DFT results

When a Ca–Mg defect pair (CaGa–MgGa) in hexagonal gallium nitride (charge -1, spin 1/2, about Cs symmetry, nucleus: Ga with 4 N at 1.90 to 1.97 Å, 3.43 Å from the atom with the most spin, mean of 2 alike) is calculated with PBEsol on HSE06 geometries, the quadrupole coupling eQVzz/h of ⁶⁹Ga is -12.0 MHz and the net spin on the atom (in its Voronoi cell) is -0.001 electrons.
When an Al–Ti defect pair (AlGa–TiGa) in beta-gallium oxide (charge 0, spin 1/2, on the Ga site with 6 O at a mean 2.00 Å and the Ga site with 6 O at a mean 2.00 Å, about C1 symmetry, nucleus: Ga with 4 O at 1.83 to 1.87 Å, 3.44 Å from the atom with the most spin) is calculated with hybrid DFT (HSE06), the quadrupole coupling eQVzz/h of ⁶⁹Ga is 15.3 MHz, the field-gradient asymmetry η is 0.78 and the net spin on the atom (in its Voronoi cell) is 0.001 electrons.